According to r2SCAN with semicore states, an O atom (bonded to 2 Ga and 1 Zn at 1.83 to 1.99 Å) in a-Ga-Zn-O (cation ratio Ga:Zn = 5:1) (quenched structure 6, no defects) (remark: such values missed their lab check; a learned potential made the glass) has a ¹⁷O QCC (C_Q) of 4.97 MHz. According to PBE0-D3(BJ)//ωB97X-D3(BJ), the gas-phase ion-pair formation e⁻ + Hf(SiCl3)(NMe2)3 → Hf(NMe2)3⁺ + SiCl3⁻ + e⁻ (remark: not checked against measurements) has a thermochemical reaction threshold ΔE(0 K) of 5.94 eV. According to r2SCAN+rVV10, a free-standing (01-11) film of 6 cation layers cut from hexagonal (P-3m1) La₂O₃ (3 × (O → 2 F) on every face per 55 Å² cell, 2×1 surface cell, indices w.r.t. the 3.9 × 3.9 × 6.1 Å cell) (remark: not checked against measurements) has a mean metal–ligand bond distance ⟨d⟩ in metal layer 1 numbered from the surface and averaged over the two faces of 2.423 Å, a mean metal–ligand bond distance ⟨d⟩ in metal layer 2 numbered from the surface and averaged over the two faces of 2.470 Å and a mean metal–ligand bond distance ⟨d⟩ in metal layer 3 numbered from the surface and averaged over the two faces of 2.453 Å. According to HSE06 on r2SCAN geometries, an O atom (neighbours Zn at 1.98 Å (which has 4 O), In at 2.09 Å (4 O), In at 2.18 Å (6 O), In at 2.23 Å (6 O); 3.18 Å from the defect) at an O vacancy holding one H (charge +1; as H on metal; the missing O was bonded to 3 In and 1 Zn; nearest metals In at 2.1 Å, Zn at 2.4 Å, In at 2.6 Å, In at 2.7 Å and In at 3.0 Å) in a-In-Zn-O (cation ratio In:Zn = 2:1) (remark: such values missed their lab check; a learned potential made the glass; includes a lasting rearrangement of the glass) has a ¹⁷O QCC (C_Q) of -3.14 MHz and a quadrupolar asymmetry parameter ηQ of 0.12. According to PBEsol ΔSCF on HSE06 geometries, an O atom (bonded to 3 Al at 1.77 to 1.84 Å; 3.1 Å from the defect's centre; 3.4 Å into the amorphous Al2O3 from the interface) at an O vacancy (charge 0; 1.2 Å into the amorphous Al2O3 from the interface) in a stack of amorphous Al₂O₃/amorphous InGa₃Zn₂O₈ heterostructure (remark: atoms' shifts narrowly missed their lab check; one small model of the interface; includes a wider rearrangement of the stack; atoms move off their sites) has an O 1s CLS vs. the same atom with the defect absent of 0.35 eV, an O 1s ΔBE, initial-state part (with defect minus without, same atom) of 0.39 eV and a final-state contribution to the O 1s core-level shift relative to the same atom without the defect of -0.04 eV. According to ωB97X-D3(BJ), the transition state for gas-phase ligand exchange between SiH₂(CH₃)₂ and BH₃ to give SiH₃CH₃ and BH₂CH₃ (reaction path with 2S+1 = 1) has a length of the developing boron–carbon bond of 1.87 Å and a BO_Mayer(B–C) of the forming bond of 0.51. At the r2SCAN with a full core hole level, an O atom (of a hydroxyl; neighbours Zn at 1.99 Å (which has 4 O), In at 2.17 Å (6 O), Ga at 2.27 Å (5 O); H at 0.982 Å; 0.98 Å from the defect) at interstitial H (charge +1; as a hydroxyl; nearest metals Zn at 2.3 Å, Ga at 2.6 Å, Ga at 2.7 Å, In at 2.9 Å and Zn at 2.9 Å) in amorphous indium gallium zinc oxide with an atomic ratio of In:Ga:Zn = 1:1:4 (remark: such values missed their lab check; a learned potential made the glass) shows an O K-edge XAS onset shift vs. the same atom in the defect-free structure of 1.55 eV and a defect-induced shift of the same atom's O K-edge absorption centroid of 1.04 eV. According to r2SCAN on r2SCAN+rVV10 geometries, a C atom (bonded to 2 H and 2 C) of intact adsorbed EtCOOH on hydroxylated m-ZrO₂(-111) slab with 4.5 bridge-bonded OH per nm² of surface (surface concentration Γ = 0.75 nm⁻²) (remark: at best metastable, as a reacted form is lower; a bond of the surface opens) has a ground-state Bader charge of C of 0.05 e, a QTAIM charge of C in the presence of the core hole, including the hole's charge of -1.07 e and a ΔN_Bader of the adsorbate (core-hole state minus ground state, overestimates charge transfer) of 0.11.